Calculated properties

Crystal  Space group  System  Method  Remark  Result  lab value
Mo2ReS5Se  Cm  sheet, 2 layers  optB88-vdW  doubtful  work function 4.41 eV  -
hexagonal SnMoSe4  P-6m2  Se-site I (I_{Se}) (next to 3 Mo), 1 in every 16 substituted  PET-OMat-S (machine-learned potential)  doubtful: it includes the strain energy of another functional's geometry  substitution energy 0.81 eV  -
hexagonal ordered In0.5Ga0.5Te  P-6m2  -  rSCAN  -  hole mass (harmonic mean over directions) 0.229 m_e  -
orthorhombic TlInHf2O6  Amm2  -  PBEsol  -  hole mass (harmonic mean over directions) 1.753 m_e  -
stishovite (silicon(IV) oxide)  P42/mnm  -  r2SCAN+D4  doubtful: it includes the strain energy of another functional's geometry  formation energy -2.98 eV/atom  formation enthalpy = -874.4 kJ/mol (stishovite, 298 K)
rhombohedral AlCu(11-20)  R-3m  7.0 Å thin film  PBE  -  work function 4.43 eV  -
TiIrSi2  Pmc21  (010) surface, 9.3 Å film  PBE  -  surface energy 1.54 J/m2  -
trigonal SnGe2  P3m1  -  MACE-MPA-0 (machine-learned potential)  -  volume 27.0 Å³/atom  -
monoclinic LiAsSe2(110)  C2/m  16.3 Å thin film  r²SCAN  -  electron affinity 4.83 eV  -
trigonal ordered W0.75Mo0.25S0.5Se1.5  P3m1  -  HSE06@PBE  -  calculated widest gap near the Fermi level 1.031 eV; calculated gap between filled and empty levels 1.031 eV  -
rhombohedral ordered Zr0.4Ti0.6N  R-3m  Ti-site Sn (Sn_{Ti}) (site 1 of 2), 1 in every 12 substituted  r²SCAN  -  substitution energy 6.66 eV  -
Hg2Zn3S4Se  Imm2  -  PET-OMAD-S (machine-learned potential)  without LO-TO splitting  highest zone-center phonon frequency 302 cm-1  -